Simulation summary

- gas-phase dissociative ionization e⁻ + CoEt(CO)4 → Co(CO)4 + C2H5⁺ + 2 e⁻: PBE0-D3(BJ)//ωB97X-D3(BJ) (remark: not checked against measurements; the double hybrid and the other functionals disagree) thermochemical threshold at 0 K 9.57 eV
- gas-phase electron-impact dissociative ionization e + WOCl$_4$(OH$_2$) → WOCl$_4$⁺ + H$_2$O + 2e: CCSD(T)//ωB97X-D3(BJ) (remark: not checked against measurements; some of this molecule's thresholds have a large triples correction) thermochemical threshold at 0 K 11.01 eV